Calculated properties

compound, system, method, remark, result
the gas-phase dissociative electron attachment e⁻ + CoMe2 → CoMe⁻ + CH3, -, r²SCAN-D4//ωB97X-D3(BJ), not checked against measurements; a ground state's spin is unsure, thermochemical threshold at 0 K 1.23 eV
gas-phase reaction BiMe2(NH2) → BiMe2 + NH2, -, a collision-limit estimate on PBE0-D3(BJ), not checked against measurements, upper bound on log10(k∞/s⁻¹) at 200 °C -7.5; upper bound on log10(k∞/s⁻¹) at 300 °C -3.2; upper bound on log10(k∞/s⁻¹) at 400 °C -0.1
F_O in the TiN(001)/m-HfO2(010)/TiN(001) stack with 3.7 excess O per nm², "N = 9.4×10¹³ cm⁻², m-HfO2 site coordinated to 3 Hf, 10.0 Å from the electrode's outermost plane at interface 1", HSE06, one site in one model; includes a wider rearrangement of the stack; not checked against measurements, "formation energy at the metal gate Fermi level, chemical potentials from F2 and O2 molecules 0.08 eV"
Si3N4 (amorphous), "reaction Si-N + NH3 → Si-NH2 + H-N of one molecule with one Si-N bond, for the bond with the lowest-energy transition state found", rev-vdW-DF2 on r²SCAN+rVV10 geometries, "barely checked against measurements; a learned potential made the glass; probably about 0.2 eV too low, to judge by coupled cluster on molecules; the attacked bond doesn't fully break", E_TS − E(lowest state of the molecule beside the bond) 1.30 eV
anatase TiO2 co-doped with 1 Ga and 1 V on Ti sites per 8 formula units, "most stable of the configurations tested, unstressed P-42m structure, axes as in ideal anatase with a ≤ b, single-domain constant-strain values at 0 K", PBEsol, the same calculation in r2SCAN+rVV10 missed its lab check, avg. static dielectric constant κ 52.3; ε_s along a 62.7; ε_b(0) 62.7; c-axis static κ 31.5
splitting of Al(CH3)Cl2* into AlCl2* and CH3* on the Al3Ta(110) surface with aluminum as the outermost layer, -, harmonic transition-state theory on rev-vdW-DF2, this method missed its lab check on barriers; the saddle has no imaginary mode on a rigid slab, "log10(k_1/s⁻¹), forward step, T = 200 °C 3.8; log10(k_1/s⁻¹), forward step, T = 300 °C 5.3; log10(k_1/s⁻¹), forward step, T = 400 °C 6.4; 300 °C reverse rate constant per site at unit coverages, log10(k/s⁻¹) 10.1; log10 γ at 300 °C, γ = reaction probability per gas-surface collision 0.0"
non-crystalline SiO2 with 4.1 surface OH groups per square nanometer, "reaction O-H* + BCl3 → O-BCl2* + HCl, surface cell area 1.45 nm², p = 10 Pa", transition-state theory on HSE06-D3(BJ)//r²SCAN+rVV10, r2SCAN+rVV10 missed its lab check on sticking probabilities; one patch of a glass that a learned potential made; the slab has a lower form, "log10 of the net rate per site in s⁻¹ at 150 °C, for this reaction in the absence of competing ones 4.4; log10 of the net rate per site in s⁻¹ at 250 °C, for this reaction in the absence of competing ones 4.2; log10 of the net rate per site in s⁻¹ at 350 °C, for this reaction in the absence of competing ones 3.7; log10 of the net rate per site in s⁻¹ at 450 °C, for this reaction in the absence of competing ones 3.3"
bare Ru(0001), "reaction Ru(tmm)(CO)3 → Ru(tmm)(CO)2* + CO* (Ru(tmm)(CO)3 = tricarbonyl(trimethylenemethane)ruthenium) at a full inhibitor layer of trimethylamine (bound by NMe3 → C3H8N* + ½ H2; 3.2 per nm²), 1.57 nm² cell", rev-vdW-DF2//r²SCAN+rVV10, "not checked against measurements; other bonds change too; the inhibitors move aside, over an unknown barrier", energy change of reaction from isolated reactants to adsorbed products -1.47 eV